First-principles data

* Cl adatom on the Si-terminated (011) facet of IrSi, with lattice parameters b < a < c and 7.6 Cl atoms per nm² preadsorbed, in-plane cell area 1.57 nm²: RPBE//rev-vdW-DF2 (remark: the same calculation in rev-vdW-DF2 missed its lab check on clean surfaces; the layer rearranges into a higher form than its reference, and a lower one may exist) chemisorption or physisorption energy (negative if bound) -1.64 eV, change in adsorption energy relative to the clean surface (positive = weaker binding) 1.66 eV
* CH3CH2OH* on CH2CHCHCH2-precovered Ru(0001), 2.0 CH2CHCHCH2 nm⁻², in-plane cell area 1.02 nm²: r²SCAN+rVV10//rev-vdW-DF2 (remark: the same calculation in rev-vdW-DF2 missed its lab check on clean surfaces) chemisorption or physisorption energy (negative if bound) -0.74 eV
* single Cl atom on NiAl(110) (Al/Ni termination) with 5.3 preadsorbed C2H5 per nm², in-plane cell area 0.94 nm²: optB88-vdW//rev-vdW-DF2 (remark: the same calculation in rev-vdW-DF2 missed its lab check on clean surfaces; the layer rearranges into a lower form than its reference) chemisorption or physisorption energy (negative if bound) -3.39 eV, change in adsorption energy relative to the clean surface (positive = weaker binding) -0.10 eV
* AlH3(N(CH3)3) adsorbed on Al-terminated Al3Ta(110) precovered with 17.2 Al per nm², 1.4 nm² cell: rev-vdW-DF2 (remark: this method missed its lab check on clean surfaces) chemisorption or physisorption energy (negative if bound) -0.79 eV, change in adsorption energy relative to the clean surface (positive = weaker binding) 0.81 eV
* MoOCl4 adsorbed on Si-terminated Mo3Si(110) precovered with 5.9 CH3 per nm², 1.35 nm² cell: r²SCAN+rVV10//rev-vdW-DF2 (remark: the same calculation in rev-vdW-DF2 missed its lab check on clean surfaces; the layer rearranges into a higher form than its reference, and a lower one may exist) chemisorption or physisorption energy (negative if bound) -2.73 eV, change in adsorption energy relative to the clean surface (positive = weaker binding) 0.94 eV
* AlH3(N(CH3)3) adsorbed on Al-terminated RuAl(100) precovered with 1.9 dmbd per nm², 1.61 nm² cell, dmbd: 2,3-dimethylbutadiene: rev-vdW-DF2 (remark: this method missed its lab check on clean surfaces) chemisorption or physisorption energy (negative if bound) -2.04 eV
* H2_ad on the Si termination of tetragonal WSi2(112) already bearing Cl adatoms at an areal density of 9.6 nm⁻², in-plane cell area 1.24 nm²: RPBE//rev-vdW-DF2 (remark: the same calculation in rev-vdW-DF2 missed its lab check on clean surfaces; a stray imaginary mode, so a lower structure may lie near; the surface itself rearranges; the layer rearranges into a lower form than its reference; the search may have missed a lower arrangement of the layer; may include a further rebuilding of the surface) chemisorption or physisorption energy (negative if bound) 0.01 eV, change in adsorption energy relative to the clean surface (positive = weaker binding) -0.01 eV
* MoCl5 adsorbed on hydroxylated bixbyite In2O3(111), with 3.4 bridging OH per nm², coverage 0.56 per nm², intact: ωB97M-V//r²SCAN+rVV10 (remark: not checked against measurements; partly dissociated, with a bond stretched by over 18%; at best metastable, as a reacted form is lower in r2SCAN+rVV10; a bond of the surface opens) E_slab+ads − E_slab − E_ads,free -3.97 eV
* atomic Cl adsorbed on Ir(111) precovered with 3.9 N per nm², 1.03 nm² cell: optB88-vdW//rev-vdW-DF2 (remark: the same calculation in rev-vdW-DF2 missed its lab check on clean surfaces) chemisorption or physisorption energy (negative if bound) -2.79 eV, change in adsorption energy relative to the clean surface (positive = weaker binding) 0.33 eV
* O2 at the H-terminated 4H-SiC(000-1) surface, one H atom per topmost C, molecular adsorption, coverage 1.02 nm⁻²: HSE06-D3//r²SCAN+rVV10 (remark: not checked against measurements; the gap nearly closes, so it's sensitive to the cell and method; at best metastable, as a reacted form is lower in r2SCAN+rVV10) E_slab+ads − E_slab − E_ads,free -0.09 eV
* atomic I adsorbed on Rh(111) precovered with 1.3 hfac per nm², 1.57 nm² cell, hfac: hexafluoroacetylacetonate: optB88-vdW//rev-vdW-DF2 (remark: the same calculation in rev-vdW-DF2 missed its lab check on clean surfaces) chemisorption or physisorption energy (negative if bound) -3.42 eV
* HI on I-precovered Mo(110) (5.3 I/nm²), in-plane cell area 1.12 nm²: rev-vdW-DF2 (remark: this method missed its lab check on clean surfaces) chemisorption or physisorption energy (negative if bound) -0.56 eV
* SiH3CH3 on Ni-terminated δ-Ni2Si(100) (b < a < c setting) with 5.7 Cl nm⁻² preadsorbed, in-plane cell area 1.05 nm²: optB88-vdW//rev-vdW-DF2 (remark: the same calculation in rev-vdW-DF2 missed its lab check on clean surfaces) chemisorption or physisorption energy (negative if bound) -1.41 eV
* GaN(0001) with NH2 on three of every four top Ga atoms and NH3 on the fourth, with adsorbed SiF4, molecular adsorption, coverage 0.95 nm⁻²: r²SCAN+rVV10 (remark: not checked against measurements; the slab has an unscreened polarization field) E_slab+ads − E_slab − E_ads,free -0.35 eV
* ZrCp(NMe2)3 adsorbed on Si0.5Ge0.5(100), with OH on each dimer's Si and H on its Ge, on alternate sides of the row, coverage 0.82 per nm², intact: rev-vdW-DF2//r²SCAN+rVV10 (remark: not checked against measurements; one random arrangement of the alloy; at best metastable, as a reacted form is lower in r2SCAN+rVV10) E_slab+ads − E_slab − E_ads,free -0.89 eV
* CO adsorbed on α-cristobalite SiO2(101) with 4.9 Si-H per nm², coverage 0.61 per nm², intact: ωB97M-V//r²SCAN+rVV10 (remark: not checked against measurements) E_slab+ads − E_slab − E_ads,free -0.15 eV
* H2 adsorbed on Co/Si-terminated CoSi(100) precovered with 13.7 Si per nm², 1.17 nm² cell: rev-vdW-DF2 (remark: this method missed its lab check on clean surfaces) chemisorption or physisorption energy (negative if bound) -0.06 eV
* Co(EtCp)2 adsorbed on Si-terminated CoSi2(111) precovered with 8.1 H per nm², 1.49 nm² cell: r²SCAN+rVV10//rev-vdW-DF2 (remark: the same calculation in rev-vdW-DF2 missed its lab check on clean surfaces; the layer has a lower arrangement that the search missed) chemisorption or physisorption energy (negative if bound) -1.37 eV
* SiH2Cl2 adsorbed on bare monoclinic ZrO2(001), coverage 0.93 per nm², intact: RPBE-D3//r²SCAN+rVV10 (remark: not checked against measurements; the surface is metastable, as it has a lower form; at best metastable, as a reacted form is lower in r2SCAN+rVV10; a bond of the surface opens) E_slab+ads − E_slab − E_ads,free -1.43 eV
* MeOH adsorbed on AlN(10-10), with one NH2 on each top Al and one H on each top N, coverage 1.08 per nm², intact: ωB97M-V//r²SCAN+rVV10 (remark: not checked against measurements) E_slab+ads − E_slab − E_ads,free -0.53 eV
* Hf(NEtMe)4 adsorbed on fluorinated β-Ga2O3(010), with 2.9 terminal F and 8.7 bridging F per nm², molecular adsorption, coverage 0.49 nm⁻²: r²SCAN+rVV10 (remark: not checked against measurements; the surface is metastable, as it has a lower form; a bond of the surface opens) E_slab+ads − E_slab − E_ads,free -3.84 eV
* SiHMe3 adsorbed on amorphous HfO2 with 6.7 F per nm², molecular adsorption, coverage 0.84 nm⁻²: rev-vdW-DF2//r²SCAN+rVV10 (remark: not checked against measurements; one small patch, and a learned potential made the glass; the surface is metastable, as it has a lower form) E_slab+ads − E_slab − E_ads,free -0.75 eV
* SiCl4 adsorbed on Ru/Si-terminated CsCl-type RuSi(110) precovered with 14.4 Si per nm², 0.97 nm² cell: rev-vdW-DF2 (remark: this method missed its lab check on clean surfaces) chemisorption or physisorption energy (negative if bound) -0.42 eV, change in adsorption energy relative to the clean surface (positive = weaker binding) -0.01 eV
* SiMe3Cl adsorbed on fluorinated anatase TiO2(001), with 4.7 terminal F per nm², molecular adsorption, coverage 0.78 nm⁻²: RPBE-D3//r²SCAN+rVV10 (remark: not checked against measurements; the real surface's reconstruction is left out; at best metastable, as a reacted form is lower in r2SCAN+rVV10) E_slab+ads − E_slab − E_ads,free -0.37 eV